Computed values

Formula	Space group	Functional	Result	measured
NaCs$_2$P	P6$_3$/mmc, no. 194	r2SCAN	calculated density 3.38 g/cm3; decomposition energy ΔE$_d$ (compound minus competing phases) 1 meV atom⁻¹; cohesive energy per atom 1.82 eV per atom	-
Ru$_2$RbP$_2$	I4/mmm, no. 139	r2SCAN+rVV10	calculated density 5.54 g/cm3; cohesive energy per atom 4.97 eV per atom; electronic DOS g(E$_F$) 0.45 per eV per atom	-
AlPtMn	P6$_3$/mmc, no. 194	r2SCAN	calculated density 10.30 g/cm3; decomposition energy ΔE$_d$ (compound minus competing phases) -19 meV atom⁻¹; cohesive energy per atom 5.00 eV per atom; electronic DOS g(E$_F$) 0.31 per eV per atom	-
CoRbF$_4$	C2/c, no. 15	r2SCAN+U	calculated density 4.12 g/cm3; decomposition energy ΔE$_d$ (compound minus competing phases) 10 meV atom⁻¹	-
KMnCl3	Pnma	r2SCAN+U	calculated density 2.67 g/cm3; decomposition energy ΔE$_d$ (compound minus competing phases) -12 meV atom⁻¹	KMnCl3 (tetragonal perovskite): density 2.67 g/cm³ (flotation in toluene)
PbRh$_2$Li	Fm$\bar{3}$m, no. 225	r2SCAN	calculated density 11.33 g/cm3; cohesive energy per atom 4.09 eV per atom; electronic DOS g(E$_F$) 0.338 per eV per atom	-
Li3AsO4	Pmn21	r2SCAN	calculated density 3.20 g/cm3; cohesive energy per atom 4.46 eV per atom	density 3.07 g/cm³ (orthorhombic, 288 K)
CrNa$_2$O$_3$	Cmcm, no. 63	r2SCAN+U	calculated density 2.83 g/cm3	-
Li3NiGa2	P3m1	r2SCAN	calculated density 4.62 g/cm3; decomposition energy ΔE$_d$ (compound minus competing phases) 43 meV atom⁻¹; cohesive energy per atom 2.80 eV per atom; electronic DOS g(E$_F$) 0.31 per eV per atom	-
CuAgCaO$_4$	C2/c, no. 15	r2SCAN	calculated density 5.53 g/cm3; cohesive energy per atom 4.19 eV per atom	-
Ru$_2$MgTb$_3$	P4/mmm, no. 123	r2SCAN	calculated density 8.61 g/cm3; decomposition energy ΔE$_d$ (compound minus competing phases) -11 meV atom⁻¹; electronic DOS g(E$_F$) 0.57 per eV per atom	-
Ge$_2$As$_2$Te$_5$	P$\bar{3}$m1, no. 164	r2SCAN+D4	calculated density 6.24 g/cm3; decomposition energy ΔE$_d$ (compound minus competing phases) 43 meV atom⁻¹	density 6.3 g/cm³ (trigonal, X-ray density)
LuRh$_2$Sb	Fm$\bar{3}$m, cubic	r2SCAN	calculated density 11.94 g/cm3; decomposition energy ΔE$_d$ (compound minus competing phases) 33 meV atom⁻¹; cohesive energy per atom 5.22 eV per atom; electronic DOS g(E$_F$) 0.88 per eV per atom	-
PdBiO$_2$Br	I4mm, no. 107	r2SCAN+rVV10	calculated density 7.99 g/cm3; decomposition energy ΔE$_d$ (compound minus competing phases) 184 meV atom⁻¹; cohesive energy per atom 3.65 eV per atom	-
Rb2MnCrO4	I-4	r2SCAN	calculated density 4.19 g/cm3; decomposition energy ΔE$_d$ (compound minus competing phases) 39 meV atom⁻¹; cohesive energy per atom 4.43 eV per atom	-
Ag$_3$PdMg$_2$Gd$_2$	Pn$\bar{3}$m, no. 224	PBE	calculated density 7.66 g/cm3; decomposition energy ΔE$_d$ (compound minus competing phases) 27 meV atom⁻¹; cohesive energy per atom 3.11 eV per atom; electronic DOS g(E$_F$) 0.71 per eV per atom	-
Cs3Pb3BiSb2	P3m1	r2SCAN	calculated density 6.13 g/cm3; decomposition energy ΔE$_d$ (compound minus competing phases) 18 meV atom⁻¹; cohesive energy per atom 2.42 eV per atom	-
orthorhombic perovskite sodium trifluoromanganate	-	r2SCAN	calculated density 3.57 g/cm3; decomposition energy ΔE$_d$ (compound minus competing phases) -10 meV atom⁻¹; cohesive energy per atom 4.32 eV per atom	density 3.492 g/cm³ (X-ray density)
Rh$_3$Y	R$\bar{3}$m, no. 166	PBE	calculated density 9.46 g/cm3; decomposition energy ΔE$_d$ (compound minus competing phases) 6 meV atom⁻¹; cohesive energy per atom 5.90 eV per atom; electronic DOS g(E$_F$) 1.02 per eV per atom	-
MnCuCs$_2$Cl$_6$	I4/mmm, no. 139	PBE	calculated density 3.38 g/cm3; decomposition energy ΔE$_d$ (compound minus competing phases) -11 meV atom⁻¹; cohesive energy per atom 3.12 eV per atom	-
Fe$_2$O$_3$·2H$_2$O	C2, no. 5	r2SCAN+U+rVV10	calculated density 2.80 g/cm3; decomposition energy ΔE$_d$ (compound minus competing phases) 128 meV atom⁻¹	-
LiSbO2	P21/c	PBE	calculated density 4.22 g/cm3; decomposition energy ΔE$_d$ (compound minus competing phases) 8 meV atom⁻¹; cohesive energy per atom 4.25 eV per atom	-
TcVB$_2$	Amm2, no. 38	r2SCAN	calculated density 7.57 g/cm3; decomposition energy ΔE$_d$ (compound minus competing phases) -6 meV atom⁻¹; cohesive energy per atom 6.51 eV per atom; electronic DOS g(E$_F$) 0.50 per eV per atom	-
Hf$_3$Tl$_2$Se$_4$Br$_6$	P$\bar{3}$, no. 147	r2SCAN+rVV10	calculated density 6.56 g/cm3; decomposition energy ΔE$_d$ (compound minus competing phases) 15 meV atom⁻¹; cohesive energy per atom 4.38 eV per atom	-
Er2NiSb2	P4/nmm	r2SCAN	calculated density 8.87 g/cm3; decomposition energy ΔE$_d$ (compound minus competing phases) 86 meV atom⁻¹; electronic DOS g(E$_F$) 0.24 per eV per atom	-
Co$_4$FeTiGe$_2$	P4/mmm, no. 123	r2SCAN	calculated density 8.44 g/cm3; decomposition energy ΔE$_d$ (compound minus competing phases) 12 meV atom⁻¹; cohesive energy per atom 4.84 eV per atom; electronic DOS g(E$_F$) 0.14 per eV per atom	-
MnCaK$_2$Cl$_6$	R$\bar{3}$, no. 148	r2SCAN+U	calculated density 2.20 g/cm3; decomposition energy ΔE$_d$ (compound minus competing phases) 34 meV atom⁻¹	-
RbAg3Se2	C2/m	r2SCAN+rVV10	calculated density 6.44 g/cm3; decomposition energy ΔE$_d$ (compound minus competing phases) -12 meV atom⁻¹; cohesive energy per atom 3.13 eV per atom	-
CrFe2Ge3	Cmmm	r2SCAN	calculated density 7.10 g/cm3; decomposition energy ΔE$_d$ (compound minus competing phases) 39 meV atom⁻¹; cohesive energy per atom 4.07 eV per atom; electronic DOS g(E$_F$) 0.36 per eV per atom	-
AuWTi$_2$	Fm$\bar{3}$m, no. 225	r2SCAN	calculated density 12.31 g/cm3; decomposition energy ΔE$_d$ (compound minus competing phases) 138 meV atom⁻¹; cohesive energy per atom 5.36 eV per atom; electronic DOS g(E$_F$) 0.97 per eV per atom	-
NiFe$_2$B	Pnma, no. 62	r2SCAN	calculated density 7.70 g/cm3; decomposition energy ΔE$_d$ (compound minus competing phases) 72 meV atom⁻¹; cohesive energy per atom 5.19 eV per atom; electronic DOS g(E$_F$) 0.50 per eV per atom	-
GaCd$_2$AgO$_4$	P$\bar{3}$m1, no. 164	r2SCAN	calculated density 6.89 g/cm3; decomposition energy ΔE$_d$ (compound minus competing phases) 204 meV atom⁻¹; cohesive energy per atom 3.54 eV per atom; electronic DOS g(E$_F$) 0.11 per eV per atom	-